## Be$_{2}$SeTe$_{3}$Zn$_{2}$ in Cm
PET-MAD-S 1.6 (machine-learned potential) results
lowest zone-centre optic mode frequency (negative when imaginary): 55.76 cm-1